Simulation summary

AlCl₃(ads) on bare monoclinic-phase HfO₂(001), coverage 0.95 per nm², reacted: split into AlCl2 (on Hf and O) and Cl (on Hf), 1 Al-Cl bond opened by rev-vdW-DF2//r2SCAN+rVV10 (remark: not checked against measurements; counts from the monomer, though the vapour can be largely dimers; the surface is metastable, as it has a lower form; other products may be lower) → reactive adsorption energy from the gas (negative if exothermic) -4.39 eV
NO adsorbed on Si(100)-(2×1), with one H on each dimer atom, coverage 0.85 per nm², reacted: its N on 2 Si, inserted into a surface bond, and in the surface 1 Si-Si bond opened by ωB97M-V//r2SCAN+rVV10 (remark: not checked against measurements; other products may be lower) → reactive adsorption energy from the gas (negative if exothermic) -1.27 eV